Calculated properties

crystal; space group; system; method; E_surf [J m⁻²]
strontianite (SrCO3); Pnma; (201) facet; r2SCAN; 0.59
K2SiN2; Ibam; (010) facet; r2SCAN; 0.39